GaAlSe2 (P-6m2, no. 187), -2% biaxial strain in the (0001) plane; DD-r2SCANH; theoretical minimum direct energy gap: 3.261 eV; median photon energy of the optical transitions: 6.459 eV